DFT results

| formula | space group | theory | remark | energy of mixing from SrAl and SrIn in the R-3m structure [meV/atom] |
|---|---|---|---|---|
| ordered SrAl0.25In0.75 | Pm | r²SCAN | doubtful: the cell and its end members may not have kept one structure | 31.74 |